When TiAlO3 in P3m1 (on the lattice of AlYO3) is calculated with MS2, the average DOS within approximately ±0.2 eV of the Fermi level is 0.581 states/eV per atom, the degree of spin polarisation around E_F is 93.08 % and the maximum site-projected spin moment is 0.871 μ_B.